With HSE06, we obtain for substitutional Mg on the Zn site in sphalerite zinc selenide (neutral) a separation between the magnesium atom and each of its 4 nearest selenium atoms of 2.54 Å and a Mg–Se bond-stretching stiffness for each of the 4 Se atoms closest to Mg of 4.2 eV/Å².